Crystal & Symmetry & System & Method & Result \\
\hline
Zr8C3N4 & C2/m & neutral Zr vacancy (next to 3 C and 3 N), 30-atom cell & r2SCAN meta-GGA & density of states within about 0.4 eV of the Fermi level 0.283 states/eV per atom \\
Cu2Sb-type MnAlGe & P4/nmm & Au substituting for Ge, 1 in 8 & r2SCAN meta-GGA & density of states within about 0.4 eV of the Fermi level 0.408 states/eV per atom; spin polarisation near the Fermi level 3.60 %; net spin moment of the cell 19.32 μB; largest spin moment on one atom 2.791 μB \\
MnPd5As & P4/mmm & Pb substituting for As, 1 in 4 & HSE06 hybrid DFT & density of states within about 0.4 eV of the Fermi level 0.252 states/eV per atom; spin polarisation near the Fermi level 14.11 %; net spin moment of the cell 18.59 μB; largest spin moment on one atom 4.528 μB \\
tetragonal Ni7GaP2 & I4/mmm, no. 139 & neutral Ni vacancy (12-fold site), 50 atoms/cell & HSEsol & density of states within about 0.4 eV of the Fermi level 0.301 states/eV per atom \\